Simulation summary

* As2LaNi2 (P-3m1, trigonal), in the unit cell of SrNi2As2: r²SCAN DOS near EF (about ±0.2 eV) 0.663 states/eV per atom, ħω_p (directional average) 3.961 eV, in-plane Drude plasma frequency 4.015 eV, unscreened plasma frequency along c 3.851 eV, orientationally averaged ρλ figure of merit 14.40 10⁻¹⁶ Ω m², ab-plane ρ × λ 13.80 10⁻¹⁶ Ω m²
* RuTa3 (Immm, orthorhombic): GGA-PBEsol DOS near EF (about ±0.2 eV) 0.540 states/eV per atom, Fermi velocity averaged over the Fermi surface 5.122 10⁵ m/s, ħω_p (directional average) 5.442 eV, orientationally averaged ρλ figure of merit 10.63 10⁻¹⁶ Ω m²
* YAlSn (P-6m2), on the lattice of LaAlSn: LDA DOS near EF (about ±0.2 eV) 0.300 states/eV per atom, Fermi velocity averaged over the Fermi surface 4.264 10⁵ m/s
* Pd2ScZn2 (C2/m, monoclinic), in the unit cell of Mg2ScPd2: LDA DOS near EF (about ±0.2 eV) 0.524 states/eV per atom
* Mg3Ir2PdIn3 (P-62m): r²SCAN DOS near EF (about ±0.2 eV) 0.394 states/eV per atom
* ZrWNb2 (Fm-3m): LDA DOS near EF (about ±0.2 eV) 1.306 states/eV per atom, Fermi velocity averaged over the Fermi surface 5.083 10⁵ m/s
* AlRu3Ti2 (P4/mmm, tetragonal), (001) biaxial strain, ε = +3.6%: r2SCAN+SOC DOS near EF (about ±0.2 eV) 0.456 states/eV per atom, strain-induced change in total energy 49.17 meV per atom, average of the two in-plane principal stresses (tension taken as positive) 14.79 GPa
* LuO3 (Cmcm, orthorhombic): r2SCAN+rVV10 DOS near EF (about ±0.2 eV) 1.079 states/eV per atom
* Ga2Al2N3As (P3m1), +3% biaxial strain in the (0001) plane: LDA DOS near EF (about ±0.2 eV) 0.084 states/eV per atom
* Nb2Pd (Fmmm, orthorhombic), (100) biaxial strain, ε = +0.5%: rev-vdW-DF2 DOS near EF (about ±0.2 eV) 0.724 states/eV per atom, Fermi velocity averaged over the Fermi surface 5.056 10⁵ m/s, strain-induced change in total energy 0.475 meV per atom, average of the two in-plane principal stresses (tension taken as positive) 0.783 GPa
* AuPt2Zn3 (P4/mmm, tetragonal): optB88-vdW DOS near EF (about ±0.2 eV) 0.265 states/eV per atom
* InMgNi2 (P63/mmc, hexagonal): WC (remark: doubtful) DOS near EF (about ±0.2 eV) 0.611 states/eV per atom
* ordered Ba0.5Sr0.5F (R-3m, rhombohedral): BLYP DOS near EF (about ±0.2 eV) 0.249 states/eV per atom, Fermi velocity averaged over the Fermi surface 2.823 10⁵ m/s, isotropic shear modulus μ (Hill approximation) 14.76 GPa, Young's modulus E in the Hill approximation 39.03 GPa, C11 59.09 GPa, C12 26.56 GPa
* LaRu2GeP (I4mm), on the lattice of SrRu2GeP: MS-PBEl DOS near EF (about ±0.2 eV) 0.456 states/eV per atom
* BaCdGaGe2 (I-4m2, tetragonal): HSEsol DOS near EF (about ±0.2 eV) 0.248 states/eV per atom
* HfIrGe2 (P4/nmm): HSE DOS near EF (about ±0.2 eV) 0.296 states/eV per atom, isotropic shear modulus μ (Hill approximation) 88.55 GPa, Young's modulus E in the Hill approximation 221.6 GPa, C11 256.3 GPa, C12 118.5 GPa, C13 89.68 GPa
* InPd5 (R32, rhombohedral): GGA-PBEsol DOS near EF (about ±0.2 eV) 0.853 states/eV per atom, isotropic shear modulus μ (Hill approximation) 53.73 GPa, Young's modulus E in the Hill approximation 146.8 GPa, C11 270.5 GPa, C12 154.9 GPa, C13 126.2 GPa
* MoSe2TaTe2 (P3m1, trigonal), (0001) biaxial strain, ε = -1.6%: HSE DOS near EF (about ±0.2 eV) 0.384 states/eV per atom
* CaNiCN (P4/nmm): r²SCAN DOS near EF (about ±0.2 eV) 0.307 states/eV per atom
* Sn2S3 (R-3m): rVV10 DOS near EF (about ±0.2 eV) 0.367 states/eV per atom
* InNb6V (Pm-3, cubic): SOGGA11 DOS near EF (about ±0.2 eV) 1.118 states/eV per atom
* RuZr2 (P-3m1, trigonal): HSE DOS near EF (about ±0.2 eV) 0.995 states/eV per atom
* Pd2PtAl3 (P4/mmm): r2SCAN+rVV10 DOS near EF (about ±0.2 eV) 0.303 states/eV per atom
* alpha-SnO (P4/nmm), -1% uniaxial strain along [110]: r2SCAN+D3(BJ) DOS near EF (about ±0.2 eV) 0.031 states/eV per atom, strain-induced change in total energy 1.043 meV per atom, stress along the uniaxial loading direction (positive for tension) -1.927 GPa